DFT results

crystal; space group; theory; result
K2NiRhF6; I4/mmm; r2SCAN+U; "electron occupation of the 2p subshell per fluorine atom 5.7; barycentre of the filled part of the F 2p band referenced to the valence band edge E_v -5.06 eV"
RbCu₂TaS₄; Ama2; r2SCAN; "average partial charge on rubidium by Bader partitioning 0.87 e; average partial charge on copper by Bader partitioning 0.48 e; average partial charge on tantalum by Bader partitioning 1.93 e; average partial charge on sulfur by Bader partitioning -0.94 e"